HSE06 gives O vacancy near the amorphous Al$_{2}$O$_{3}$/amorphous In$_{3}$GaZn$_{2}$O$_{8}$ interface (layer: amorphous Al$_{2}$O$_{3}$, distance from interface 2: 3.2 Å, bonded atoms: 3 Al) (remark: one site in one model; one charge is only metastable; this method missed its lab check) an E(+1/0) − E$_{V}$, with E$_{V}$ of amorphous In$_{3}$GaZn$_{2}$O$_{8}$ of 2.77 eV, a thermodynamic transition level (+1/0), energy below the conduction band minimum of amorphous In$_{3}$GaZn$_{2}$O$_{8}$ of -0.51 eV, an E(+1/0) − E$_{V}$, with E$_{V}$ of amorphous Al$_{2}$O$_{3}$ of 3.13 eV and a thermodynamic transition level (+1/0), energy below the conduction band minimum of amorphous Al$_{2}$O$_{3}$ of 2.31 eV. HISS predicts that an O vacancy with added N near the interface of amorphous HfO2 on amorphous In3GaZn2O8 (2.9 Å into the amorphous In3GaZn2O8 from interface 1) (remark: one site in one model; includes a wider rearrangement of the stack; the same calculation in HSE06 missed its lab check) has an E(+3/+2) − E$_{V}$, with E$_{V}$ of amorphous In$_{3}$GaZn$_{2}$O$_{8}$ of 1.72 eV.